Computed values

4H-carborundum, platinum on the silicon site (PtSi), 4H polytype, charge -1, spin 3/2, on the hexagonal site of Si, about C3v symmetry, nucleus: Si with 4 C at 1.84 to 1.90 Å, 3.09 Å from the atom with the most spin, mean of 6 alike; DFT-HSE06 (remark: the isotropic part lacks core polarization); isotropic ²⁹Si hyperfine coupling a -1.61 MHz; axial ²⁹Si hyperfine coupling b (A∥ = a + 2b) -0.27 MHz
alpha-quartz silicon dioxide (#154), magnesium-gallium pair (MgSi–GaSi), charge 0, spin 1/2, about C1 symmetry, nucleus: Si with 4 O at 1.56 to 1.66 Å, 4.26 Å from the atom with the most spin; DFT-HSE06 (remark: the isotropic part lacks core polarization); isotropic ²⁹Si hyperfine coupling a -0.71 MHz; axial ²⁹Si hyperfine coupling b (A∥ = a + 2b) -0.26 MHz
elemental silicon, tellurium-selenium pair (TeSi–SeSi), charge +1, spin 1/2, about C3v symmetry, nucleus: Si with 4 Si at 2.34 to 2.36 Å, 5.79 Å from the atom with the most spin, mean of 3 alike; r²SCAN on HSE06 geometries (remark: probably depends on the cell's size; sensitive to the k-mesh; the isotropic part lacks core polarization); isotropic ²⁹Si hyperfine coupling a -15.0 MHz; axial ²⁹Si hyperfine coupling b (A∥ = a + 2b) -0.47 MHz
sinoite (disilicon dinitride oxide), fluorine-aluminum pair (FO–AlSi), charge -1, spin 1/2, about C1 symmetry, nucleus: Si with 3 N at 1.75 to 1.78 Å and 1 F at 1.93 Å, with the most spin; DD-PBE0 on HSE06 geometries (remark: this charge is never the stable one; the isotropic part lacks core polarization); isotropic ²⁹Si hyperfine coupling a -683 MHz; axial ²⁹Si hyperfine coupling b (A∥ = a + 2b) -41.7 MHz
polar orthorhombic hafnium dioxide (#29), silicon-carbon pair (SiHf–CO), charge +1, spin 1/2, on the O site with 4 Hf at a mean 2.18 Å, about C1 symmetry, nucleus: Si with 3 O at 1.66 to 1.68 Å and 1 C at 1.85 Å, part of the defect, 1.85 Å from the atom with the most spin; DFT-HSE06 (remark: the electron may be partly the host's own; the isotropic part lacks core polarization); isotropic ²⁹Si hyperfine coupling a 36.4 MHz; axial ²⁹Si hyperfine coupling b (A∥ = a + 2b) -2.86 MHz
β-trisilicon tetranitride, aluminum-aluminum pair (AlSi–AlSi), charge -1, spin 1/2, about Cs symmetry, nucleus: Si with 4 N at 1.69 to 1.75 Å, 4.32 Å from the atom with the most spin, mean of 2 alike; r²SCAN on HSE06 geometries (remark: the isotropic part lacks core polarization); isotropic ²⁹Si hyperfine coupling a 1.14 MHz; axial ²⁹Si hyperfine coupling b (A∥ = a + 2b) -0.14 MHz
monoclinic ZrO2 (P21/c), Si on Zr's site next to Si on Zr's site, charge -1, spin 1/2, about C1 symmetry, nucleus: Si with 6 O at 1.78 to 1.87 Å, part of the defect, 3.31 Å from the atom with the most spin; r²SCAN on HSE06 geometries (remark: this charge is never the stable one; the isotropic part lacks core polarization); isotropic ²⁹Si hyperfine coupling a -88.8 MHz; axial ²⁹Si hyperfine coupling b (A∥ = a + 2b) -1.45 MHz
ordered Hf0.5Zr0.5O2 (#7), silicon-silicon pair (SiHf–SiHf), polar orthorhombic phase, Hf and Zr in alternate (001) planes, charge +1, spin 1/2, about C1 symmetry, nucleus: Si with 4 O at 1.64 to 1.67 Å, part of the defect, 2.88 Å from the atom with the most spin; DD-PBE0 on HSE06 geometries (remark: a lower, rearranged state exists; the isotropic part lacks core polarization); isotropic ²⁹Si hyperfine coupling a 2.59 MHz; axial ²⁹Si hyperfine coupling b (A∥ = a + 2b) -0.36 MHz
zincblende Si0.5Ge0.5, zinc interstitial defect (Zn(i)), an ordered alloy, charge +1, spin 1/2, about Td symmetry, nucleus: Si with 4 Ge at 2.40 Å, 4.63 Å from the atom with the most spin, mean of 12 alike; PBEsol on HSE06 geometries (remark: another electronic state than HSE06's; not a gapped ground state in this method; the isotropic part lacks core polarization); isotropic ²⁹Si hyperfine coupling a 0.09 MHz; axial ²⁹Si hyperfine coupling b (A∥ = a + 2b) 0.03 MHz
cubic boron nitride, hydrogen-silicon pair (H(i)–Si(B)), charge +1, spin 1/2, about C3v symmetry, nucleus: Si with 1 H at 1.63 Å and 4 N at 1.70 Å, part of the defect, 1.63 Å from the atom with the most spin; DD-PBE0 on HSE06 geometries (remark: this charge is never the stable one; the isotropic part lacks core polarization); isotropic ²⁹Si hyperfine coupling a 18.5 MHz; axial ²⁹Si hyperfine coupling b (A∥ = a + 2b) -8.24 MHz
HfSiO4 (I41/amd), vanadium (V, which isn't a vacancy) on Hf's site, charge -2, spin 3/2, about C2v symmetry, nucleus: Si with 4 O at 1.61 to 1.63 Å, 2.73 Å from the atom with the most spin; DD-PBE0 on HSE06 geometries (remark: the isotropic part lacks core polarization); isotropic ²⁹Si hyperfine coupling a -1.59 MHz; axial ²⁹Si hyperfine coupling b (A∥ = a + 2b) -0.69 MHz
α-quartz germanium oxide (#152), yttrium-silicon pair (YGe–SiGe), charge 0, spin 1/2, about C1 symmetry, nucleus: Si with 4 O at 1.58 to 1.64 Å, part of the defect, 3.66 Å from the atom with the most spin; DFT-HSE06 (remark: a lower, rearranged state exists; the isotropic part lacks core polarization); isotropic ²⁹Si hyperfine coupling a 0.40 MHz; axial ²⁹Si hyperfine coupling b (A∥ = a + 2b) -0.30 MHz
zircon (ZrSiO4), oxygen divacancy (VO–VO), charge +1, spin 1/2, about C2v symmetry, nucleus: Si with 4 O at 1.63 to 1.65 Å, 5.47 Å from the atom with the most spin, mean of 2 alike; DD-PBE0 on HSE06 geometries (remark: the isotropic part lacks core polarization); isotropic ²⁹Si hyperfine coupling a -11.3 MHz; axial ²⁹Si hyperfine coupling b (A∥ = a + 2b) -0.47 MHz